gas-phase reaction MoO2HI → MoO2 + HI by CCSD(T)//PBE0-D3(BJ) (remark: not checked against measurements; a large T1 diagnostic) → ΔH_rxn at 298 K 314.0 kJ/mol
the gas-phase protolysis SiH2I2 + HCl → SiH2ClI + HI by PBE0-D3(BJ)//ωB97X-D3(BJ) → ΔrH(298 K) -9.2 kJ/mol
the gas-phase reaction HfCp2Me2 + NH3 → HfCp2Me(NH2) + CH4 by PBE0-D3(BJ) (remark: not checked against measurements) → ΔH_rxn at 298 K -104.0 kJ/mol, ΔS(298 K, 1 bar) for the reaction -13 J/(mol K)
gas-phase reaction Al(N(CH3)2)(C2H5)2 → Al(N(CH3)2)(C2H5)(CH2) + CH3 by optB88-vdW//PBE0-D3(BJ) (remark: not checked against measurements) → ΔrH(298 K) 327.9 kJ/mol
gas-phase reaction TaCl4 → TaCl3 + Cl by r2SCAN-D4//PBE0-D3(BJ) (remark: a ground state's spin is unsure) → ΔrH(298 K) 433.8 kJ/mol
gas-phase reaction CoCp2 → CoCp + Cp by r2SCAN-D4//PBE0-D3(BJ) (remark: not checked against measurements; a ground state's spin is unsure) → ΔrH(298 K) 388.5 kJ/mol
ligand redistribution TaF5(g) + BCl3(g) → TaClF4(g) + BCl2F(g) by CCSD(T)//ωB97X-D3(BJ) (remark: not checked against measurements) → ΔrH(298 K) -28.6 kJ/mol
ligand redistribution Al(CH3)2Cl(g) + BH3(g) → AlH(CH3)Cl(g) + BH2CH3(g) by PBE0-D3(BJ)//ωB97X-D3(BJ) (remark: not checked against measurements) → ΔrH(298 K) -10.2 kJ/mol
gas-phase H2 activation by RhCl(CO) through oxidative addition to yield RhH2Cl(CO) by PBE0-D3(BJ)//ωB97X-D3(BJ) (remark: the same calculation in ωB97M-V missed its lab check on transition metals' reaction enthalpies) → ΔrH(298 K) -117.5 kJ/mol
the gas-phase ligand exchange SiH2Cl2 + Al(C2H5)3 → SiHCl2CH2CH3 + AlH(C2H5)2 by r2SCAN-D4//ωB97X-D3(BJ) (remark: not checked against measurements) → ΔrH(298 K) -23.5 kJ/mol
gas-phase reaction Al(iPr-amd)I2 → Al(CH3CH(CH3)NC(CH3)NCHCH3)I2 + CH3, iPr-amd: N,N'-diisopropylacetamidinate by ωB97M(2)//PBE0-D3(BJ) (remark: not checked against measurements) → ΔrH(298 K) 339.1 kJ/mol
gas-phase reaction RuHCl2 → RuCl + HCl by CCSD(T)//PBE0-D3(BJ) (remark: not checked against measurements; spin-orbit coupling is treated only roughly; the program warned about an electronic state) → ΔH_rxn at 298 K 213.6 kJ/mol
the gas-phase reaction AlH3(NMe3) + NH3 → AlH2(NH2)(NMe3) + H2 by r2SCAN-D4//PBE0-D3(BJ) (remark: not checked against measurements) → ΔH_rxn at 298 K -70.1 kJ/mol
gas-phase reaction Ga(OtBu)3 + H2S → Ga(OtBu)2(SH) + tBuOH by ωB97M-V//PBE0-D3(BJ) (remark: not checked against measurements) → ΔH_rxn at 298 K -24.3 kJ/mol, reaction free energy at 298 K and 1 bar -37 kJ/mol, reaction free energy at 500 K and 1 bar -48 kJ/mol, reaction free energy at 700 K and 1 bar -59 kJ/mol
gas-phase reaction VF4 + NH3 → VF3(NH2) + HF by r2SCAN-D4//PBE0-D3(BJ) (remark: not checked against measurements) → ΔH_rxn at 298 K 49.2 kJ/mol
the gas-phase reaction Si(CH3)3(OCH3) + Si(O)(OSiH3)3 → Si(CH2)(CH3)2(OCH3) + Si(OH)(OSiH3)3, second reactant: a molecular model of a non-bridging oxygen, which is an Si-O radical; surface modeled: silica by CCSD(T)//ωB97X-D3(BJ) (remark: not checked against measurements) → ΔrH(298 K) -93.6 kJ/mol
gas-phase reaction Ru(cod)(CO)3 → Ru(cod)(CO)2 + CO, cod: 1,5-cyclooctadiene by r2SCAN+rVV10//PBE0-D3(BJ) (remark: the same calculation in ωB97M-V missed its lab check) → ΔrH(298 K) 153.9 kJ/mol
the gas-phase reaction cyclo[C(CH2CH3)CH2CH2CH2CH2CH] → cyclo[C(CH2CH3)CH2CH2CH2CHCH] + H by RPBE//PBE0-D3(BJ) (remark: not checked against measurements) → ΔrH(298 K) 312.2 kJ/mol
gas-phase proton-transfer reaction SiF4 + N2H4 → SiF3NHNH2 + HF by CCSD(T)//ωB97X-D3(BJ) → ΔrH(298 K) 71.8 kJ/mol
gas-phase reaction ZnHEt → Zn + C2H6 by PBE0-D3(BJ) (remark: not checked against measurements) → ΔH_rxn at 298 K -46.0 kJ/mol, ΔS(298 K, 1 bar) for the reaction 91 J/(mol K)
gas-phase reaction RuI3 + H2 → RuHI2 + HI by CCSD(T)//PBE0-D3(BJ) (remark: not checked against measurements; the program warned about an electronic state) → ΔH_rxn at 298 K 48.3 kJ/mol
gas-phase reaction SiI4 → SiI2 + I2 by rev-vdW-DF2//PBE0-D3(BJ) (remark: not checked against measurements) → ΔrH(298 K) 243.1 kJ/mol
gas-phase reaction SiMe3(NMe2) + HF → SiMe2F(NMe2) + CH4 by ωB97M-V//PBE0-D3(BJ) → ΔH_rxn at 298 K -163.1 kJ/mol, reaction free energy at 298 K and 1 bar -162 kJ/mol, reaction free energy at 500 K and 1 bar -160 kJ/mol, reaction free energy at 700 K and 1 bar -158 kJ/mol
the gas-phase reaction Si(NHiPr)(NMe2)3 → Si(NH2)(NMe2)3 + propene by CCSD(T)//PBE0-D3(BJ) (remark: not checked against measurements) → ΔH_rxn at 298 K 68.8 kJ/mol